At the r2SCAN+rVV10 level, AuGa2AlAs2Te2 [P-4m2] shows a cell volume per atom of 26.0 Å^3/atom.